Simulation summary

Compound	Symmetry	System	Functional	Remark	Result
cleavage of the PtBr(CO)–CO bond in gas-phase PtBr(CO)₂	-	-	B2GP-PLYP-D3(BJ)//ωB97X-D3(BJ)	not checked against measurements	bond dissociation energy at 0 K 1.15 eV
HfO₂-on-silicon system with (001) substrate orientation	-	mean line of the regular O atoms inside the amorphous HfO2 in a stack	PBEsol on HSE06 geometries	one small model of the interface	1σ site-to-site variation in initial-state ΔBE(O 1s) 0.27 eV
cubic BeTe (beryllium telluride)	F4̄3m, cubic	shear displacement of 1/6[112̄] across the (111) slip plane, glide-set slip next to an existing ISF, twinning path	HSE06 on r2SCAN geometries	not checked against measurements	unstable stacking energy measured from the perfect lattice, with relaxation only perpendicular to the slip plane 886 mJ/m²; generalized stacking fault energy (GSFE) at the end of the slip path, referenced to the perfect crystal, relaxed only normal to the fault plane 23.5 mJ/m²
a-InGaZnO (In:Ga:Zn = 1:2:1) with one O atom replaced by N	-	O site originally coordinated by two Ga (1.82, 1.90 Å) and one In (2.20 Å), Fermi level at the CBM, referenced to ½N₂ and ½O₂	HSE06	a learned potential made the glass; not checked against measurements, and a related check on crystals missed; a single hole may be bound too weakly; one site in one model	energy of formation for charge state 0 4.73 eV
wurtzite AlN with B on 4.17% of the cation sites	-	(0001) film at -3% biaxial strain, one quasi-random Al46B2N48 cell	LDA	not checked against measurements	longitudinal sound velocity v33^D 11.77 km s⁻¹
hydroxylated (0001) surface of α-quartz SiO₂ with 9.7 geminal Si-OH groups per nm²	-	etch step (*O)SiCl3 + HCl(g) + H2O(g) → *OH + H2O(g) + SiCl4(g) (HCl breaking the last Si-O back bond, with H2O as the proton's relay; once the site has reacted with 1 HCl), A_cell = 1.44 nm²	HSE06-D3(BJ)//r2SCAN+rVV10 with a CCSD(T) cluster correction	r2SCAN+rVV10 missed its lab check on barriers; a lower adsorbed state, with the proton already passed, may exist	activation energy from the adsorbed state 1.34 eV
HBr adsorbed on the hydroxylated monoclinic HfO₂ (1̄11) surface (2.3 terminal OH/nm² and 2.3 bridging OH/nm²)	-	0.76 intact molecules per nm²	r2SCAN+rVV10	at best metastable, as a reacted form is lower in r2SCAN+rVV10	shortest Br-Hf bond length between adsorbate and surface 3.20 Å; shortest hydrogen bond donated by the adsorbate's Br-H group, H···O distance 1.67 Å; largest change in bromine-hydrogen bond length on adsorption 0.083 Å
polar orthorhombic (Pca21) Hf0.5Zr0.5O2 with Ti on 6.25% of the cation sites	-	(111) film at +3% biaxial strain, one quasi-random Hf15Zr15Ti2O64 cell, uniform polarization reversal with the polar and spacer layers swapping roles	LDA	not checked against measurements; another path to the same state is lower	polarisation switching barrier 71.5 meV per formula unit
amorphous Ta2O5 with 4.7 OH per nm²	-	reaction C4H10O3P* + H2O → BuPO3H2 + OH* at a full inhibitor layer of butylphosphonic acid (bound by BuPO3H2 + OH* → PC4H10O3* + H2O; 4.7 per nm²), 1.27 nm² cell	ωB97M-V//r2SCAN+rVV10	r2SCAN+rVV10 missed its lab check on layers' densities and losses; one patch of a glass that a learned potential made; the reference surface relaxed to a lower form; the slab has a lower form	adsorbed-product state energy with respect to the isolated reactants -0.39 eV; reaction energy including product desorption, relative to the separated reactants 1.64 eV; desorption energy E_des of the gas-phase product 2.03 eV
bare (100) face of TiN	-	tricarbonyl(trimethylenemethane)ruthenium adsorbed on a full inhibitor layer of acetic acid (bound by AcOH → C2H3O2* + ½ H2; 5.6 per nm²), less one molecule per cell,, in-plane cell area 1.78 nm²	transition-state theory on r2SCAN+rVV10	not checked against measurements; with estimated vibrations	Arrhenius Ea for molecular desorption at 250 °C 1.05 eV; log₁₀ of the Arrhenius prefactor for desorption of the intact molecule, in s⁻¹, at 250 °C 17.5; decadic logarithm of the molecular desorption rate constant in s⁻¹ at 150 °C 4.9; decadic logarithm of the molecular desorption rate constant in s⁻¹ at 250 °C 7.3; decadic logarithm of the molecular desorption rate constant in s⁻¹ at 350 °C 9.0
the reaction CH3CN* → CH2CN* + H* on Si-terminated CoSi2(111)	-	-	optB88-vdW//rev-vdW-DF2	not checked against measurements	energy change of the surface reaction, each species adsorbed on its own 0.60 eV
amorphous In-Ga-Zn oxide (In:Ga:Zn = 3:1:2)	-	O atom (bonded to 1 In and 3 Zn at 1.97 to 2.15 Å), defect-free, quenched sample 4	HSE06 on r2SCAN geometries	such values missed their lab check; a learned potential made the glass	¹⁷O C_Q 2.37 MHz
polar orthorhombic (Pca21) ZrO2 with In on 3.12% of the cation sites and Nb on 3.12% of the cation sites	-	stress-free, one quasi-random Zr30InNbO64 cell	r2SCAN+rVV10	-	effective coordination number of indium 6.6; average bond length lav of In 2.201 Å; effective coordination number of zirconium 6.7; average bond length lav of Zr 2.146 Å; effective coordination number of niobium 6.4; average bond length lav of Nb 2.043 Å
InGaZnO₄ in the amorphous phase	-	O atom (bonded to 2 In and 1 Ga; 3.62 Å from the defect) at interstitial H (charge +1; as a hydroxyl; nearest metals Zn at 2.4 Å, Zn at 2.5 Å, Zn at 2.6 Å, In at 2.7 Å and Zn at 2.9 Å)	HSE06 on r2SCAN geometries	such values missed their lab check; a learned potential made the glass; includes a lasting rearrangement of the glass	¹⁷O C_Q -4.87 MHz
tetragonal Hg₂Mg	I4/mmm, tetragonal	relaxed using the r2SCAN functional	r2SCAN+SOC + Boltzmann transport with a constant mean free path	not checked against measurements	transverse orbital magnetoresistance ratio averaged over three axes for field times mean free path of 100 T nm 1.4 %; transverse orbital magnetoresistance ratio averaged over three axes for field times mean free path of 1000 T nm 40 %; relative resistivity change from orbital motion in a longitudinal magnetic field, averaged over three axes at Bℓ = 100 T nm 0.68 %; relative resistivity change from orbital motion in a longitudinal magnetic field, averaged over three axes at Bℓ = 1000 T nm 16 %
HBr adsorbed on the clean Pd(111) surface	-	coverage 0.95 per nm², reacted: split into Br (on Pd) and H (on Pd), 1 Br-H bond opened	r2SCAN+rVV10	this method missed its lab check	reactive adsorption energy E_ads vs. gas-phase adsorbate (more negative = stronger binding) -2.33 eV
amorphous In-Zn mixed oxide with a molar In-to-Zn ratio of 1:3	-	In atom (bonded to 5 O; 3.81 Å from the defect) at interstitial H (charge +1; as a hydroxyl; nearest metals Zn at 2.5 Å, In at 2.6 Å, Zn at 2.6 Å, Zn at 2.6 Å and Zn at 2.6 Å)	r2SCAN	such values missed their lab check, which had only other elements; a learned potential made the glass	indium-115 quadrupolar coupling C_Q 123 MHz; EFG tensor asymmetry 0.78
gas-phase reaction YBr2 → YBr + Br	-	-	PBE0-D3(BJ)	not checked against measurements	ΔH_diss(298 K) of the bond 431.7 kJ mol⁻¹; reaction entropy at a temperature of 298 K and a pressure of 1 bar 100 J/(mol K)
the reaction TiI4* + AlI3* → AlI4* + TiI3* on Al-terminated γ-TiAl(110)	-	-	harmonic transition-state theory on optB88-vdW//rev-vdW-DF2	the same calculation in rev-vdW-DF2 missed its lab check on barriers; close to its periodic image, so may depend on the cell's size; only an estimate, as no saddle converged; a reactant or product has no intact minimum	log10(k_rev/s⁻¹) at 300 °C, per site at unit coverages 7.3
self-supporting (101)-cut sheet of tetragonal anatase (I41/amd) TiO₂ made up of 4 layers of cations	-	(2×1) cell, 1 H₂O(ads)/39 Å² on each side	r2SCAN+rVV10	not checked against measurements	effective coordination number in cation layer 1 from the surface, averaged over both faces 5.3; effective coordination number in cation layer 2 from the surface, averaged over both faces 5.9
bare Mo(110) surface	-	reaction Mo(C6H6)2 → C12H11Mo* + H* (by C-H scission) at a full inhibitor layer of butanethiol (bound by BuSH → C4H9S* + ½ H2; 5.9 per nm²), A = 1.54 nm², P = 10 Pa	transition-state theory on r2SCAN+rVV10	not checked against measurements; a structure isn't fully relaxed; from a constrained structure, not a true saddle; the inhibitors move aside, over an unknown barrier; with estimated vibrations	log10 of the reaction probability per impingement at T = 250 °C -64.1
gas-phase reaction Ir(Me-amd)3 + H2O → Ir(OH)(Me-amd)2 + HMe-amd	-	Me-amd: N,N'-dimethylacetamidinato	transition-state theory on PBE0-D3(BJ)	not checked against measurements; the saddle lies below the separated products; the barrier from the reactants' complex may be much higher	log10(k′/s⁻¹), with k′ the pseudo-first-order rate constant at 100 Pa co-reactant and 200 °C -6.0; log10(k′/s⁻¹), with k′ the pseudo-first-order rate constant at 100 Pa co-reactant and 300 °C -4.7; log10(k′/s⁻¹), with k′ the pseudo-first-order rate constant at 100 Pa co-reactant and 400 °C -3.8
near-interfacial V_O defect containing 2 added F atoms, a-Al₂O₃ on a-SiO₂	-	0.6 Å into the a-Al₂O₃ from interface 1	r2SCAN	one site in one model; shallow levels aren't counted	lowest-formation-energy charge state across the whole amorphous Al₂O₃ band gap 0.00 e
SiH₃(NiPr₂)/α-Al₂O₃(0001) adsorption system, bare surface	-	coverage 0.73 per nm², reacted: split into SiC6H16N (on Al and O) and H (on Al), 1 Si-H bond opened	r2SCAN+rVV10	not checked against measurements; other products may be lower	reactive adsorption energy E_ads vs. gas-phase adsorbate (more negative = stronger binding) -2.17 eV